Computed values

r2SCAN+D3(BJ) predicts that Ti₂WMoS₂Se₆ [Pmm2, no. 25] has a Ti–neighbour distance averaged over the 6 closest atoms of 2.519 Å. r2SCAN+D3(BJ) gives TiGeSn₂S₄Se₄ [P1, no. 1] a Ti–neighbour distance averaged over the 6 closest atoms of 2.539 Å. DFT-r2SCAN gives barium hafnium titanium phosphide (Ba₃HfTi₂P₆) [C2/m, no. 12] a Ti–neighbour distance averaged over the 6 closest atoms of 2.597 Å and a Hf–neighbour distance averaged over the 6 closest atoms of 2.658 Å. rVV10 predicts that ZrTiSn2S2Se6 [Cm] has a Ti–neighbour distance averaged over the 6 closest atoms of 2.574 Å and a Zr–neighbour distance averaged over the 6 closest atoms of 2.670 Å. r2SCAN+D3(BJ) predicts that Hf₂ZrTiS₄Se₄ [P1, no. 1] has a Ti–neighbour distance averaged over the 6 closest atoms of 2.520 Å.